| formula | symmetry | system | functional | remark | result |
|---|---|---|---|---|---|
| GaAl7O12 | R-3 | Ga vacancy | DFT-HSE06 | further charges may be stable | ZPL of the conduction-band-to-defect transition (initial charge state -2) 5.05 eV; relaxation energy for electron capture in charge state -2 1.51 eV; ⟨ħω⟩ (e⁻ capture, initial q = -2) 80 meV; lower limit on the Huang–Rhys factor for electron capture by a center of charge -2 18.8; classical electron capture barrier ΔEb (initial charge -2) 2.07 eV; luminescence band maximum for radiative capture of an electron by the defect with charge -2 3.54 eV |
| rhombohedral ZnInGaO4 (IGZO) | R3m | point defect O_i | DFT-HSE06 | - | ZPL of the conduction-band-to-defect transition (initial charge state +1) 1.93 eV; relaxation energy for electron capture in charge state +1 1.41 eV; ⟨ħω⟩ (e⁻ capture, initial q = +1) 99 meV; lower limit on the Huang–Rhys factor for electron capture by a center of charge +1 14.3; classical electron capture barrier ΔEb (initial charge +1) 0.05 eV |
| monoclinic PdSeO4 (palladium(II) selenate) | C2/c | point defect C_O, site 8f at 0.02 0.23 0.08 | r2SCAN with HSE06 band edges | - | ZPL of the conduction-band-to-defect transition (initial charge state +1) 2.37 eV; relaxation energy for electron capture in charge state +1 0.42 eV; ⟨ħω⟩ (e⁻ capture, initial q = +1) 91 meV; classical electron capture barrier ΔEb (initial charge +1) 2.30 eV; luminescence band maximum for radiative capture of an electron by the defect with charge +1 1.96 eV; PL band width W(300 K) for electron capture by the +1 state 0.47 eV |
| spinel Er2MgSe4 | - | point defect Er_i | r2SCAN+rVV10 with HSE06 band edges | further charges may be stable | zero-phonon energy for hole capture at a centre of charge +2 1.62 eV; relaxation energy for hole capture in charge state +2 0.22 eV; Eem (radiative h⁺ capture, initial charge +2) 1.41 eV; free-to-bound emission linewidth at 300 K (hole capture in charge state +2) 0.25 eV |